DFT results

RPBE//rev-vdW-DF2 run on reaction Cu(hfac)(cod)* → Cu(cyclo[CCH2CH2CHCHCH2CH2CH])(hfac)* + H* on Al-terminated θ-CuAl2(001) precovered with 1.6 hfac per nm², 1.83 nm² cell, cod: 1,5-cyclooctadiene, hfac: hexafluoroacetylacetonate (remark: the surface itself rearranges; the layer rearranges into a higher form than its reference, and a lower one may exist; an adsorbed state may be short-lived; it may split as it lands; the barrier may be far too high, as the path may not begin at the reactant's lowest pose; the reactant is unbound in this method, so this means little) finished: activation barrier from the adsorbed reactant = 2.23 eV
rev-vdW-DF2 run on reaction Al(N(CH3)2)3* → Al(N(CH3)2)2* + N(CH3)2* on Al/Sc-terminated Al3Sc(111) precovered with 10.3 Sc per nm², 2.03 nm² cell (remark: this method missed its lab check on clean surfaces' barriers; the surface itself rearranges) finished: activation barrier from the adsorbed reactant = 0.22 eV, energy of the transition state relative to the gas-phase reactant = -3.59 eV, energy of the transition state less that on the clean surface, both relative to the gas = -2.05 eV
rev-vdW-DF2 run on reaction Ru(dmbd)(CO)3* → Ru(CO)3* + dmbd* on Al-terminated RuAl(100) precovered with 6.2 CH3 per nm², 1.61 nm² cell, dmbd: 2,3-dimethylbutadiene (remark: this method missed its lab check on clean surfaces' barriers; a lower path may have been missed; DFT didn't follow the whole path) finished: activation barrier from the adsorbed reactant = 1.37 eV, energy of the transition state relative to the gas-phase reactant = 0.73 eV
rev-vdW-DF2 run on IrO(hfac)* → IrO* + hfac* on the Ir(100) surface, hfac: hexafluoroacetylacetonate (remark: this method missed its lab check; the saddle is mainly another motion than the bond's breaking) finished: activation barrier from the adsorbed reactant = 0.43 eV